Computed values

amorphous InGaZnO4, O atom (bonded to 1 In, 2 Ga and 1 Zn at 1.92 to 2.15 Å), pristine, quenched model 5 by HSE06 on r²SCAN geometries (remark: such values missed their lab check; a learned potential made the glass) => quadrupole coupling C_Q of ¹⁷O 1.57 MHz